Computed values

crystal; space group; case; functional; remark; result; measured
F6Mn; #2; -; r2SCAN+U+rVV10; -; net magnetization per magnetic atom after relaxation of the spin directions 1.00 μ_B; -
InSn3Sb; Cm; -; r2SCAN+rVV10; -; "crystallographic density D_x 5.64 g cm⁻³; ΔE vs. competing phases 30 meV/atom; cohesion energy 3.22 eV atom⁻¹; N(E_F) 0.00 per eV per atom"; -
InIrO; #147; -; r2SCAN meta-GGA; -; formation energy from the elements -0.97 eV atom⁻¹; -
B8 barium monoxide; -; -; HSE06 hybrid DFT; -; calculated band gap 3.80 eV; BaO (rocksalt, Fm-3m): band gap = 4.0 eV
NiPd3Cu2; P-3m1; -; DFT (PBEsol); -; "shear modulus μ 71 GPa; modulus of elasticity 191 GPa"; -
ErO5SbZr; #13; -; r2SCAN meta-GGA; 4f levels left out; calculated smallest direct gap 3.22 eV; -
CuFeHoO5Sr; #99; -; r2SCAN+U; -; bulk modulus B_0 132 GPa; -
Mn4GaGe; P-6m2; (11-24) surface; r2SCAN meta-GGA; -; WF 4.21 eV; -
CoFeRu2Sb2Sc2; #115; -; r2SCAN meta-GGA; -; bulk modulus B_0 164 GPa; -
Sr3ThFe4Sn12; Pm-3n; -; r2SCAN meta-GGA; -; average volume per atom 23.9 Å^3/atom; -
Ge2Sb2Zn; #12; -; r2SCAN+rVV10; -; formation energy from the elements 0.02 eV atom⁻¹; -
Al2Fe3Si4; #63; -; PBEsol+DMFT at 600 K with a fixed double counting, paramagnetic; -; "paramagnetic DMFT band gap 0.0 eV; DMFT mass enhancement 1.26; γ_DMFT per f.u. 8.4 mJ/(mol K²); largest instantaneous local magnetic moment along one axis from DMFT 1.62 μ_B; max. long-lived local moment m_z (DMFT, PM phase) 0.13 μ_B"; -
CFe3Ga; #166; -; r2SCAN meta-GGA; -; bulk modulus B_0 159 GPa; -
LaO6Pd2V; #2; -; PET-MAD, harmonic, on a structure that the potential relaxed and DFT didn't; -; "frequency of the softest zone-centre optic mode with a machine-learning interatomic potential (negative when imaginary) 15 cm-1; highest Γ-point phonon frequency without LO-TO splitting (machine-learning potential) 839 cm-1; phonon ω_min over cell-doubling q (ML potential, < 0 if imaginary) 9 cm-1; largest imaginary phonon frequency from a machine-learning potential (given as negative, 0 if none) 0 cm-1; maximum phonon frequency (machine-learning potential) 856 cm-1; mean phonon frequency ⟨ω⟩ (MLIP) 345 cm-1"; -
GaO3Sn; #148; -; r2SCAN meta-GGA; -; "shear modulus μ 86 GPa; modulus of elasticity 222 GPa"; -
Pd2S; #74; -; r2SCAN+rVV10; -; average volume per atom 16.5 Å^3/atom; -
Al2S5SrZn; #4; -; r2SCAN meta-GGA; -; average volume per atom 24.3 Å^3/atom; -
B6LiMoNb; #194; -; r2SCAN meta-GGA; -; "shear modulus μ 246 GPa; modulus of elasticity 561 GPa"; -
C2Mn2V3; #139; -; r2SCAN meta-GGA; -; "shear modulus μ 125 GPa; modulus of elasticity 301 GPa"; -
GeTe4Y2; #1; -; r2SCAN+rVV10; -; formation energy from the elements -1.20 eV atom⁻¹; -
barium monoferrite; #166; -; r2SCAN+U; -; "crystallographic density D_x 4.78 g cm⁻³; ΔE vs. competing phases 106 meV/atom"; BaFe2O4 (hexagonal, P63/mmc): density = 4.78 g/cm³ (298 K, X-ray)
niobium triselenide; #11; spin-paired calculation; r2SCAN+rVV10; -; formation energy from the elements -0.70 eV atom⁻¹; -
Fe4Ni2Pt; #123; -; r2SCAN meta-GGA; -; total magnetic moment per atom 1.91 μB per atom; -
CaO3Re; #167; -; r2SCAN meta-GGA; -; "crystallographic density D_x 7.73 g cm⁻³; ΔE vs. competing phases 67 meV/atom; cohesion energy 5.92 eV atom⁻¹"; -
MgAl2SiN4; Pmn21; -; G₀W₀@r2SCAN; -; "smallest direct bandgap in single-shot GW (G₀W₀) with spin–orbit effects 6.58 eV; calculated E_g,dir − E_g (G0W0+SOC) 0.16 eV"; -
BiFeMnO12Sr3Ta2; #9; -; r2SCAN meta-GGA; -; "crystallographic density D_x 7.24 g cm⁻³; ΔE vs. competing phases 42 meV/atom; cohesion energy 6.00 eV atom⁻¹"; -
Fe2MoO6; #60; -; r2SCAN+U; -; "maximum on-site magnetic moment 3.76 μ_B; net magnetization 0.00 T; energy change from FM to the most stable non-FM ordering -199.8 meV per magnetic atom"; -
molybdenum pentafluoride; #12; -; r2SCAN+U+rVV10; -; "crystallographic density D_x 4.05 g cm⁻³; ΔE vs. competing phases 56 meV/atom"; MoF5 (monoclinic, C2/m): density = 3.5 g/cm³ (298 K)
Ba3O5P2Sc2Zn2; #139; -; r2SCAN meta-GGA; -; average volume per atom 17.3 Å^3/atom; -
Mg2MoO5; #2; -; r2SCAN meta-GGA; -; formation energy from the elements -2.52 eV atom⁻¹; -
GaSi; #51; -; r2SCAN meta-GGA; -; average volume per atom 19.1 Å^3/atom; -
Cu2GaGe; Fm-3m; -; r2SCAN meta-GGA; -; "crystallographic density D_x 7.84 g cm⁻³; ΔE vs. competing phases 314 meV/atom; cohesion energy 3.40 eV atom⁻¹; N(E_F) 0.42 per eV per atom"; -